Computed values

| formula | space group | system | method | result |
|---|---|---|---|---|
| MnNi | Imma | - | DFT-r2SCAN | ΔH$_{f}$ -0.3 eV atom⁻¹ |
| RaAgAuGeS4 | C2 | - | DFT-r2SCAN | ΔH$_{f}$ -0.9 eV atom⁻¹ |
| stannite Ag$_{2}$ZnSnS$_{4}$(0 0 1) slab | - | - | DFT-r2SCAN | γ$_{surf}$ 0.4 J/m^2 |
| KMg$_{4}$P$_{3}$ | Cmcm, orthorhombic | - | DFT-r2SCAN | shear modulus 34 GPa; E-modulus 83 GPa |
| Li$_{2}$TiSnO$_{2}$(AsO$_{4}$)$_{2}$ | P2$_{1}$/m, monoclinic | - | r2SCAN+rVV10 | volume per atom 12 Å³/atom |
| HfTa2O3(PO4)2F2 | P21 | - | r2SCAN+rVV10 | ΔH$_{f}$ -3.1 eV atom⁻¹ |
| V$_{2}$O$_{5}$ | P2$_{1}$/c, monoclinic | element: O | r2SCAN+U | energy to create one oxygen vacancy on a crystal facet 1.61 eV |
| NaGeSi$_{12}$C$_{12}$H$_{9}$ | P1, triclinic | - | HSEsol | volume per atom 12 Å³/atom |
| CuAl$_{2}$AsSe$_{2}$ | I-4m2, tetragonal | - | DFT-HSE06 | p-type Fermi surface complexity factor calculated with the HSE06 hybrid functional 0.8; minimum effective mass of holes over all directions at the HSE06 level 0.78 m0; largest eigenvalue of the HSE06 hole effective mass tensor 1.00 m0; minimum same-k energy spacing between the topmost valence band and the next near the valence band maximum in HSE06 0.07 eV; assured valence-band Fermi surface complexity factor N$_{v}$*K* from HSE06 0.8; assured hole DOS mass m$_{dh}$ calculated with the HSE06 hybrid functional 0.75 m0 |
| BeZnGaAlSbAsTe2 | R3m | interstitial H | the study of a defect (r2SCAN+rVV10, against HSE06's band edges) | ΔH$_{f}$ of the defect at E$_{F}$ = E$_{VBM}$ + E$_{g}$/2 in its most favorable growth limit 1.09 eV |
| SiAs$_{2}$Te$_{4}$ | R-3m, rhombohedral | - | r2SCAN+D4 | magnetization M 0.0 Bohr magnetons per atom |
| CaRu$_{2}$Ge$_{2}$(0 0 1) slab | I4/mmm, tetragonal | - | DFT-r2SCAN | vacuum work function 2.5 eV |
| HfTi4O10 | P42/mnm | - | DFT-r2SCAN | theoretical density 5.42 g/cc; E$_{coh}$ 6.95 eV atom⁻¹ |
| ordered BeGeAs$_{0.5}$P$_{1.5}$ | C2, monoclinic | - | DFT-r2SCAN | bulk modulus 87 GPa |
| BiCdO$_{2}$Br(1 0 1) slab | P4mm, tetragonal | - | r2SCAN+rVV10 | γ$_{surf}$ 0.6 J/m^2 |
| Be2GeTe4 | P-42c | - | r2SCAN+rVV10 | theoretical density 5.39 g/cc; energy relative to competing phases 43 meV per atom; E$_{coh}$ 3.36 eV atom⁻¹; density of states at the Fermi energy 0.07 per eV per atom |